First-principles data

- YNi4In in #216, neutral nitrogen at an interstitial site (N_i), 24-site supercell, all Δμ = 0 relative to the elemental phases: DFT-PBEsol E_f 0.65 eV
- Cs2MgCdP2 in #115, neutral phosphorus vacancy (V_P), 24-site supercell, all Δμ = 0 relative to the elemental phases: PBEsol+D3(BJ) (remark: doubtful: it includes the strain energy of another functional's geometry) E_f 3.05 eV